Calculated properties

We ran DFT-PBEsol on a neutral Cd-on-Zn antisite in CdZn2STe2 (space group C222) (24-atom cell) and found that its near-Fermi-level density of states (DOS, window half-width ≈ 0.4 eV) is 0.043 states/eV per atom.
We ran DFT (r2SCAN) on the (010) surface plane of orthorhombic Ag2GeTe3 (space group Cmc21, no. 36) (3.8-Å-thick slab) and found that its surface formation energy is 0.21 J m⁻².